First-principles data

crystal  space group  system  functional  result
HgIn4As4Se  R3m  -  vdW-DF2  V/N 33 Å³/atom
V₄RhPt  F-43m  +1.2% biaxial strain in the (001) plane  DFT-r2SCAN  computed Eg 0.0 eV
LaGaO  P4/nmm  -  DFT-HSE06  V/N 22 Å³/atom
Nb₄Mo₃Ru₂  P-3m1  -  PBEsol+SOC  computed Eg 0.0 eV